1. MnV2Te4 [C2/m]: r2SCAN meta-GGA elastic stiffness C44 34.9 GPa, elastic stiffness C55 27.6 GPa, elastic stiffness C66 18.7 GPa, elastic stiffness C15 -11.9 GPa, elastic stiffness C25 6.2 GPa, elastic stiffness C35 0.3 GPa
2. Ir₃Ni [P-6m2], 193Ir nuclear gamma resonance (NGR) spectrum: r2SCAN meta-GGA mean isomer shift δ with respect to metallic iridium 0.18 mm/s
3. Ga₂BaGeS₆ [P1]: r2SCAN meta-GGA Ge NQCC (absolute value) 7.40 MHz, highest-frequency Ge NQR line 1.21 MHz
4. M-TaYO₄: r2SCAN meta-GGA m*_DOS (electrons) 3.2 m₀, effective conduction band density of states (300 K) 1.4e+20 cm⁻³, energy separation to the next conduction band 0.04 eV, hole effective mass mp* 2.3 m₀, valence band DOS mass 2.8 m₀, valence-band effective DOS at 300 K 1.2e+20 cm⁻³